Computed values

## CuP4Se4I [Cmce]
a photovoltaic cell's simulation (drift-diffusion, with HSE06's gap and AMSET on r2SCAN's bands) results
laser power converter efficiency at a wavelength of 405 nm: 53.4 %
fill factor under 405 nm laser illumination: 88 %
Isc per watt of incident laser power at 405 nm: 324 mA/W
Voc (405 nm laser): 1.87 V

## beta-Ga2Se3 [#9]
a photovoltaic cell's simulation (drift-diffusion, with HSE06's gap and AMSET on r2SCAN's bands) results
laser power converter efficiency at a wavelength of 405 nm: 47.6 %
fill factor under 405 nm laser illumination: 88 %
Isc per watt of incident laser power at 405 nm: 326 mA/W
Voc (405 nm laser): 1.66 V